Computed values

| crystal | symmetry | system | method | remark | charge-state transition level (+/0) referenced to the VBM [eV] | charge-state transition level (+/0) under the CBM [eV] |
|---|---|---|---|---|---|---|
| CsNO2 | P3121 | F on the O site (F_O) | r²SCAN with HSE06 band edges | further charges may be stable | 0.94 | 3.36 |